{"compound": "Ti on Ru's site in amorphous Ru72B28", "system": "mean over sites", "method": "r²SCAN", "remark": "not checked against measurements; a learned potential made the glass; only 1 site gave a value; sites were chosen for an easy hop of the host's atom", "energy barrier for hopping into an adjacent Ru vacancy [eV]": 1.16}
{"compound": "platinum in place of an ruthenium atom in amorphous Ru37Ta37N26", "system": "avg. over sites", "method": "RPBE on r2SCAN geometries", "remark": "not checked against measurements; a learned potential made the glass; only 2 sites gave a value; sites were chosen for an easy hop of the host's atom", "energy barrier for hopping into an adjacent Ru vacancy [eV]": 1.00}
{"compound": "palladium in place of an ruthenium atom in amorphous Ru37Ta37N26", "system": "avg. over sites", "method": "RPBE on r2SCAN geometries", "remark": "not checked against measurements; a learned potential made the glass; some hops end in hardly any well; only 2 sites gave a value; sites were chosen for an easy hop of the host's atom", "energy barrier for hopping into an adjacent Ru vacancy [eV]": 0.71, "activation energy of the vacancy hop relative to that of Ru itself (difference in barriers minus vacancy binding) [eV]": -0.68}
{"compound": "yttrium in place of an ruthenium atom in amorphous Ru50Zr50", "system": "avg. over sites", "method": "r²SCAN", "remark": "not checked against measurements; a learned potential made the glass; only 1 site gave a value; sites were chosen for an easy hop of the host's atom", "energy barrier for hopping into an adjacent Ru vacancy [eV]": 0.21}